DFT results

| formula | symmetry | system | theory | remark | largest shift of a host atom [Å] |
|---|---|---|---|---|---|
| AlN | I4/mmm | neutral N interstitial, under -2% of biaxial strain in the (001) plane, 32-atom cell | DFT-PBE | - | 0.641 |
| wurtzite InN | P63mc | neutral N interstitial, 36-atom cell | DFT-PBE | - | 0.610 |
| YNbO4 (yttrium niobate) | P2/c, no. 13 | neutral O vacancy (4-fold site), 24-atom supercell | DFT-PBEsol | - | 0.098 |
| Al3AuLa | I4mm, no. 107 | neutral native La interstitial, 25-atom supercell | DFT-PBE | - | 0.810 |
| Al6MoNb | P4/mmm, no. 123 | neutral O interstitial, 32-atom supercell | DFT-PBE | - | 0.151 |
| Zr3Mo3Bi2 | R32 | neutral C interstitial, 32-atom cell | DFT-PBE | - | 0.274 |
| Al2Ga2P3As | R3m, no. 160 | neutral native P interstitial, 32-atom supercell | DFT-PBEsol | - | 1.323 |
| Nb (niobium) | Im-3m, no. 229 | neutral H interstitial, 32-atom supercell | DFT-r2SCAN | - | 0.075 |
| HT-lithium cobalt oxide | - | neutral native Li interstitial, 28-atom supercell | DFT-PBEsol | - | 0.417 |
| AuLa4LiO8 | Cmmm, no. 65 | neutral H interstitial, 28-atom supercell | DFT-PBEsol | - | 0.348 |
| BiSc2O4Cl | P4/mmm, no. 123 | neutral Li interstitial, 32-atom supercell | DFT-PBEsol | - | 0.494 |
| In2CS | P3m1, no. 156 | neutral S-on-In antisite (4-fold site), 36-atom supercell | DFT-PBEsol | - | 0.243 |
| MoHfSe3Te | P3m1, no. 156 | neutral O interstitial, 24-atom supercell | rev-vdW-DF2 | - | 0.484 |
| ZrHf3O8 | P-42m, no. 111 | neutral native Hf interstitial, 24-atom supercell | DFT-PBE | - | 2.517 |
| AlBNP | P3m1, no. 156 | neutral H interstitial, 36-atom supercell | PBE+D3(BJ) | - | 0.230 |
| wurtzite magnesium telluride | P63mc, no. 186 | neutral F interstitial, 36-atom supercell | DFT-PBEsol | - | 0.647 |
| rock-salt rubidium bromide | Fm-3m, no. 225 | neutral native Rb interstitial, 32-atom supercell | DFT-PBEsol | - | 0.497 |
| MoSeS | P-3m1 | neutral S interstitial, 36-atom cell | r2SCAN+D3(BJ) | - | 1.508 |
| TaAlN2O | Cc, no. 9 | neutral native O interstitial, 40-atom supercell | DFT-PBE | - | 0.347 |
| HgZn4As3 | P4/mmm | neutral Hg interstitial, 32-atom cell | DFT-PBEsol | - | 0.176 |
| K5Te3 | I4/m, no. 87 | neutral Li interstitial, 32-atom supercell | DFT-PBE | - | 0.546 |
| Tl3ClBr2 | P-6m2, no. 187 | neutral native Tl interstitial, biaxial ε∥ = -2.4%, (0001) plane in the ordered lattice's basis, cell size 24 atoms | DFT-PBE | - | 0.862 |
| TiSi | Cmmm | neutral H interstitial, 32-atom cell | DFT-r2SCAN | - | 0.384 |
| PtHfSi | Pnma, no. 62 | neutral H interstitial, 24-atom supercell | DFT-PBEsol | - | 0.115 |
| NiPtFe6 | P4/mmm, no. 123 | neutral Ni-on-Pt antisite, 32-atom supercell | DFT-PBEsol | - | 0.072 |
| NiCo4Si10 | C2/m, no. 12 | neutral native Ni interstitial, 45-atom supercell | DFT (LDA) | - | 0.170 |
| LaRbO2 | R-3m, no. 166 | neutral native O interstitial, 28-atom supercell | DFT-PBE | - | 0.487 |
| BiInO3 (bismuth indate) | R32, no. 155 | neutral native O interstitial, 30-atom supercell | DFT-PBEsol | - | 1.322 |
| Mo2NbCN2 | P3m1, no. 156 | neutral H interstitial, 24-atom supercell | DFT-PBE | - | 0.040 |
| 3C-silicon carbide | - | neutral F interstitial, 54-atom supercell | DFT (LDA) | - | 0.090 |
| MoTaSe2Te2 | P-6m2, no. 187 | neutral native Te interstitial, 24-atom supercell | rev-vdW-DF2 | doubtful: the result may have an error that comes from the set-up or the analysis | 1.211 |
| AlIn6As7 | I-4m2, no. 119 | neutral native As interstitial, 28-atom supercell | DFT-PBEsol | - | 0.966 |